Simulation summary

We ran HSE06 on zinc aluminate spinel (-2.25% uniaxial strain parallel to [111]) and found that its theoretical band gap is 5.9 eV.